At the r²SCAN level, Li at the Mo Σ3 (111) symmetric tilt GB with [1-10] tilt axis (bcc) (most stable site, solute coverage of 1 atom per 0.69 nm²) shows a nearest Mo neighbor distance of the Li solute of 2.21 angstrom, a QTAIM charge of the Li solute of 0.78 e and a V_Voronoi of the Li solute of 12.9 Å3.